We ran DFT (r2SCAN) on Sc diffusion along the coincident-site Rh(111)/Al2O3(0001) heterointerface (Al-terminated α-Al2O3) (matched at 3:1 surface cells, rotated by 30°, Al2O3 strained by -2.2% and -2.2%) (remark: this method missed its lab check; an idealized interface; the cell's two interfaces act on each other across the thin layer) and found that its energy penalty for substitutional occupancy by Sc relative to its most stable state there is 0.00 eV and its energy of substitutional Sc paired with an Rh-site vacancy, relative to the lowest-energy Sc state there is 0.54 eV.